hydroxylated m-HfO2(-111) slab with 2.3 singly coordinated and 2.3 bridge-bonded OH groups per nm² of surface, C atom (bonded to 2 F, and to O and Hf of the surface) of intact adsorbed CF2, coverage 0.76 per nm²
functional: r2SCAN+rVV10
remark: at best metastable, as a reacted form is lower; a bond of the surface opens
shortest C–F bond: 1.36 Å
largest bond length d(C–F): 1.43 Å
carbon–oxygen bond distance to the surface: 1.39 Å
carbon–hafnium bond distance to the surface: 2.35 Å
vertical position with respect to the top non-H surface atom prior to adsorption: -0.1 Å